DFT results

arsenic dangling bond with two Ga neighbours and one Al neighbour plus an added F atom, near an Al2O3/GaAs(001) (As-terminated) interface, GaAs side of interface 2 with Al2O3 (lower GaAs(001) face, As-terminated), distance 1.0 Å / HSE (remark: one site in one model; the site was built around H, so may be tight; a lower structure may be missing; the passivant doesn't stay bonded at the defect; the defect moves or rebonds away from this site; not checked against measurements) / binding energy (positive if bound) relative to interstitial F 8.9 Å into the GaAs (Fermi level at the CBM of GaAs): 2.04 eV